First-principles data

compound	case	theory	remark	result
bare Cu(111) surface	reaction FC6H4NH2 → C6H5FN* + H* (by C-H scission), A = 0.88 nm² per cell	optB88-vdW//r2SCAN+rVV10	r2SCAN+rVV10 missed its lab check on barriers	activation barrier (from the adsorbed state) 1.61 eV; transition-state energy (relative to the separated reactants) 0.62 eV
CH3CN adsorbate on a Ni/Si-terminated NiSi(010) slab (bulk axes b < a < c)	-	RPBE//rev-vdW-DF2	the same calculation in rev-vdW-DF2 missed its lab check	adsorption energy (negative if bound) -0.99 eV; formation energy (against CH4(g), NH3(g) and H2(g)) 2.49 eV
alpha-quartz SiO2	Nb-on-Si substitution, charge -1, spin 1, about C2 symmetry, nucleus: O with 2 Si at 1.60 to 1.63 Å, 3.52 Å from the atom with the most spin, mean of 2 alike	HSE06 hybrid DFT	-	isotropic ¹⁷O hyperfine coupling a -2.95 MHz; axial ¹⁷O hyperfine coupling b (A∥ = a + 2b) -0.34 MHz; quadrupole coupling eQVzz/h of ¹⁷O -5.32 MHz; field-gradient asymmetry η 0.22; net spin on the atom (in its Voronoi cell) 0.011 electrons; net s spin on the atom (in its PAW sphere) 0.001 electrons
near-interface W_Ga with added F in a-SiO2/a-InGaZnO4 (model 2)	in the amorphous InGaZnO4, 4.0 Å away from interface 1	HSE06 hybrid DFT	one site in one model; shallow levels aren't counted; includes a wider rearrangement of the stack	stable charge across the gap of amorphous InGaZnO4 2 e
vacancy of O at the head-to-tail 90° domain wall on (011) in polar orthorhombic (Pca21) HfO2	a twin that exchanges b and c, by the operation (a,c,b), charge 0, defect at (0.25, 0.75, 0.75) of the non-polar parent's cell, 3-fold O site, one defect per 74 Å² of wall, wall moving with oxygen staying in its cation tetrahedron	LDA on r2SCAN+rVV10 geometries	not checked against measurements; the wall slides freely from some places	highest overall climb for the wall to pass the defect (easier direction) 0.350 eV; highest overall climb for the wall to pass the defect (harder direction) 0.352 eV
splitting of CH3NH2* into co-products CH3* and NH2* on the (0001) face of ruthenium	-	RPBE//rev-vdW-DF2	not checked against measurements	reaction energy (each species adsorbed separately) -0.12 eV
one molybdenum atom on an unsupported 1H-WS2 monolayer with two neighbouring sulfur vacancies on the upper side	-	HSE06+rVV10 on r2SCAN+rVV10 geometries	not checked against measurements; assumes that the spin changes freely	barrier to pass through the sheet from where it lands (from above) 4.28 eV; barrier to pass through the sheet from where it lands (from below) 1.78 eV
perovskite SrTiO3 with 2 In substituting for Ti and 1 O vacancy per 8 formula units	most favorable arrangement found, cell and ions relaxed, space group P1, referred to pseudo-cubic axes a ≤ b ≤ c	DFT (PBEsol)	not checked against measurements; the cell is polar, so this may be a frozen ferroelectric's response; omits the quantum motion that keeps real SrTiO3 non-polar; includes local shifts around the defects	ionic polarization from formal charges 12.4 μC/cm²
Si-terminated (112) slab of tetragonal MoSi2 with Pd substituted at one Si site 0.5 Å below the surface	-	BEEF-vdW on rescaled rev-vdW-DF2 geometries	the same calculation in rev-vdW-DF2 missed its lab check on pure metals	substitution energy (Pd taken from solid Pd, Si returned to solid Si) -0.14 eV; segregation energy (from the like site 4.4 Å deep, negative if this site is favored) -2.49 eV
wurtzite AlN	Ge-on-Al substitution adjacent to a N interstitial, global-minimum configuration found for each charge state	HSE06 hybrid DFT	not checked against measurements	relaxation volume (charge +1, Fermi level at the valence band top) 11.8 Å³; relaxation volume (charge +1, Fermi level at the conduction band bottom) 18.8 Å³; slope of the formation energy with tensile biaxial strain in the (001) plane (charge +1, Fermi level at the valence band top) -217 meV/%; slope of the formation energy with tensile strain under uniaxial stress along [100] (charge +1, Fermi level at the valence band top, minimum over orientations) -109 meV/%; slope of the formation energy with tensile strain under uniaxial stress along [100] (charge +1, Fermi level at the valence band top, maximum over orientations) -12 meV/%
Al at the Σ11 (113)[1-10] symmetric tilt grain boundary in bcc Mo	substituting for Mo 3.8 Å from the boundary plane, one solute atom per 0.99 nm²	r2SCAN meta-GGA	this method missed its lab check	segregation energy from a substitutional site in bulk Mo (negative if bound) -0.03 eV
an N vacancy near the interface of Si4O5N2 on Si(001)	0.1 Å into the amorphous Si4O5N2 from interface 2, at a site bonded to 3 Si	r2SCAN meta-GGA	one site in one model; a metastable level in HSE06; the defect moves or rebonds away from this site; the same calculation in HSE06 missed its lab check	transition level above valence band of Si (+1/0) 0.76 eV